Simulation summary

Zr2PdAl2 in P4/mbm, (100)-oriented surface, 12.9-Å-thick slab | r²SCAN | surface energy γ: 1.9 J/m²